{"formula": "pyrochlore-type lanthanum zirconium oxide", "case": "-2.4% [001] uniaxial strain, lateral dimensions fixed", "xc": "LDA", "calculated smallest direct gap [eV]": 3.707}
{"formula": "ordered In0.5Sc0.25Al0.25N", "sg": "Cm, No. 8", "case": "uniaxial strain ε = +2% along [100]", "xc": "r2SCAN", "calculated smallest direct gap [eV]": 1.719}
{"formula": "rhombohedral tetraaluminium tricarbide", "xc": "r2SCAN", "calculated smallest direct gap [eV]": 2.380}
{"formula": "Ge2ZrTiO6", "sg": "Fm-3m", "xc": "GW (G0W0 from PBE)", "calculated smallest direct gap [eV]": 1.728}
{"formula": "calomel (mercury monochloride)", "xc": "LDA (VWN)", "calculated smallest direct gap [eV]": 2.905}
{"formula": "MoSe2", "case": "sheet, -1.2% uniaxial strain in its plane, at right angles to a shortest lattice vector", "xc": "PBE", "calculated smallest direct gap [eV]": 1.491}
{"formula": "K2Zn3P2Cl2", "sg": "Ima2, No. 46", "xc": "PBE", "calculated smallest direct gap [eV]": 2.231}
{"formula": "ordered Cd0.5Zn0.5S", "sg": "P3m1, No. 156", "case": "-1% equibiaxial strain in (11-20)", "xc": "HSE06@PBE", "calculated smallest direct gap [eV]": 2.449}
{"formula": "ordered Sn0.4Si0.6", "sg": "R-3m, No. 166", "xc": "SCAN", "remark": "doubtful: the gap is so narrow that the bands may be crossed or inverted", "calculated smallest direct gap [eV]": 0.017}
{"formula": "ordered Zn0.5Cd0.25Hg0.25S", "sg": "P-42m, No. 111", "case": "at the lattice parameters of Zn2CdHgSe4", "xc": "HSE06@PBE", "calculated smallest direct gap [eV]": 1.418}
{"formula": "ZrSi5N8", "sg": "I-4, No. 82", "xc": "optB86b-vdW", "calculated smallest direct gap [eV]": 3.485}
{"formula": "CdAs", "sg": "Pbca", "case": "+0.8% biaxial strain in the (001) plane", "xc": "HSE06@PBE", "calculated smallest direct gap [eV]": 0.946}